PBEsol run on K3NbO8 (space group I-42m) finished: conduction-band effective mass = 2.25 m_0